Calculated properties

A complex of substitutional As and a F interstitial in Si (charge +1, spin 1/2, about Cs symmetry, nucleus: Si with 4 Si at 2.35 to 2.36 Å, 4.4 Å from the atom with the most spin) was studied in DD-PBE0 on HSE06 geometries (remark: this charge is never the stable one; probably depends on the cell's size), where its local spin population from Voronoi analysis equals 0.003 electrons.